Calculated properties

| formula | space group | case | theory | remark | result |
|---|---|---|---|---|---|
| hexagonal intermetallic La$_3$RhPt$_2$In$_3$(10$\bar{1}$0) | P$\bar{6}$2m | 13.3 Å thick film | DFT-PBEsol | - | near-Fermi-level density of states (DOS, window half-width ≈ 0.2 eV) 0.699 states/eV per atom |
| orthorhombic nickel gallium germanide (Ni$_2$GaGe$_2$) | Pmmn | - | SG4 | - | near-Fermi-level density of states (DOS, window half-width ≈ 0.2 eV) 0.357 states/eV per atom |
| YAu2 | I4/mmm | (001) surface, 8.9 Å film | DFT (r2SCAN) | - | near-Fermi-level density of states (DOS, window half-width ≈ 0.2 eV) 0.765 states/eV per atom |
| barium manganese nitride (BaMnN$_3$) | - | (100) surface slab, ~8 Å thick, indexed on the ordered crystal's axes, outermost Mn replaced by Tc | DFT-PBEsol | - | near-Fermi-level density of states (DOS, window half-width ≈ 0.2 eV) 0.436 states/eV per atom |
| intermetallic TiIr | - | (010) surface slab, approximately 8 Å in thickness, {110}-oriented with respect to the parent tetragonal axes | rev-vdW-DF2 | - | near-Fermi-level density of states (DOS, window half-width ≈ 0.2 eV) 1.045 states/eV per atom |
| Ir8Co | I4/mmm | - | hybrid DFT (HSE06) | - | near-Fermi-level density of states (DOS, window half-width ≈ 0.2 eV) 0.729 states/eV per atom |
| cubic intermetallic MgZrPdAg | F$\bar{4}$3m | - | hybrid DFT (HSE06) | - | near-Fermi-level density of states (DOS, window half-width ≈ 0.2 eV) 0.655 states/eV per atom; Fermi-surface average of v$_F$ 4.831 10⁵ m/s |
| trigonal intermetallic Ta$_3$W$_4$Mo$_2$(10$\bar{1}$0) | P$\bar{3}$m1 | 7.8 Å thick film | r²SCAN+SOC | - | near-Fermi-level density of states (DOS, window half-width ≈ 0.2 eV) 0.837 states/eV per atom |
| rhombohedral hafnium zirconium nitride (HfZr$_2$N) | R$\bar{3}$m | (11$\bar{2}$0) slab, 6.4 Å thick film | DFT-PBEsol | - | near-Fermi-level density of states (DOS, window half-width ≈ 0.2 eV) 1.179 states/eV per atom |
| Sc3S2 | R-3c | - | r²SCAN+D3(BJ) | - | near-Fermi-level density of states (DOS, window half-width ≈ 0.2 eV) 0.709 states/eV per atom |
| trigonal intermetallic Mg$_2$Ag$_3$In(11$\bar{2}$0) | P$\bar{3}$m1 | 4.7 Å thick film | DFT (LDA) | doubtful | near-Fermi-level density of states (DOS, window half-width ≈ 0.2 eV) 0.332 states/eV per atom |
| Pt4Ni3Ga | I4/mmm | (100) surface, 7.7 Å film | DFT-PBEsol | - | near-Fermi-level density of states (DOS, window half-width ≈ 0.2 eV) 1.366 states/eV per atom; spin polarisation near the Fermi level -38.36 %; highest spin moment of any atom 0.674 μ_B |